the reaction Mo((CH3)3CN)2(N(CH3)2)2* → Mo((CH3)3CN)2(N(CH3)2)* + N(CH3)2* on Si-terminated tetragonal MoSi2(112) precovered with 15.7 Si per nm², 1.65 nm² cell
functional: harmonic transition-state theory on RPBE//rev-vdW-DF2
remark: the surface itself rearranges; the layer rearranges into a lower form than its reference; the search may have missed a lower arrangement of the layer; the layer is metastable; may be too fast, as any rise to the separated fragments isn't counted
log₁₀ of the forward rate constant k_f (s⁻¹) at 200 °C: 8.1
log₁₀ of the forward rate constant k_f (s⁻¹) at 300 °C: 8.9
log₁₀ of the forward rate constant k_f (s⁻¹) at 400 °C: 9.4
reactive sticking coefficient at 300 °C (log10): -10.3

the reaction TiHI3* + H* → TiI3* + H2* on Al-terminated Al3Ti(110)
functional: harmonic transition-state theory on r2SCAN+rVV10//rev-vdW-DF2
remark: the same calculation in rev-vdW-DF2 missed its lab check on barriers; may include the slab's own magnetism; the saddle is only one stage's, and another may be higher; DFT didn't follow the whole path
log10 of the forward rate constant in site⁻¹ s⁻¹ at 200 °C and unit coverages: 5.7
log10 of the forward rate constant in site⁻¹ s⁻¹ at 300 °C and unit coverages: 7.3
log10 of the forward rate constant in site⁻¹ s⁻¹ at 400 °C and unit coverages: 8.4
log10 of the reverse reaction rate per site in s⁻¹ at unit coverages and 300 °C: 7.5